Mn$_{2}$PtNi (space group Pmmm), +1.5% biaxial strain in the (001) plane by RPBE (remark: doubtful) -> DOS within ~0.2 eV of E$_{F}$ 1.497 states/eV per atom, average electron speed at the Fermi level 1.938 10⁵ m/s, ΔE vs. the undeformed cell 7.770 meV per atom, avg. in-plane stress (+ = tension) 6.503 GPa
ScCu2GaO4 (space group P-3m1) by DFT (PBEsol) (remark: without LO-TO splitting) -> highest Γ-point phonon frequency 744 cm-1